DFT (LDA) gives orthorhombic Ta₁₂RhAuSb₂ [Pmm2, No. 25] (-0.8% (001) biaxial strain) a density of states within about 0.4 eV of the Fermi level of 0.830 states/eV per atom.